Computed values

derived from HSE06, and from a hydrogen-like model (on r2SCAN+rVV10's band mass), and from the study of a defect (r2SCAN+rVV10, against HSE06's band edges) predicts that a Ge_In center in Sn3In2Mg3As8 (P-42m, No. 111) has a formation energy of ionised Ge at the conduction-band bottom of -0.66 eV.